When the reaction MoOCl4 → MoOCl4* (with its Mo=O added across a bond of the surface's Si, which opens) on α-cristobalite SiO2(101) with a surface Si-H density of 4.9 nm⁻² (surface cell area 1.63 nm²) is calculated with ωB97M-V//r2SCAN+rVV10 (remark: r2SCAN+rVV10 missed its lab check on barriers), the ETS − EIS, with the adsorbed state as initial state (IS) is 1.85 eV and the saddle-point energy relative to the isolated reactants is 1.30 eV.